DFT results

B3LYP-D4/C-PCM with no outer waters predicts that [In(C<sub>10</sub>H<sub>12</sub>N<sub>2</sub>O<sub>8</sub>)(OH)]2- (solvent: water) (distorted capped trigonal prismatic, singlet, ligand bound by 2 amine N and 4 carboxyl O; ligand, in any protonation state: ethylenediaminetetraacetate) has a shortest In–ligand bond distance among the carboxyl O donors of 2.244 Å, a longest bond distance between In and a carboxyl O of the ligand of 2.333 Å, a r(In–N_amine) of 2.426 Å and a d(In–OH) of 2.102 Å.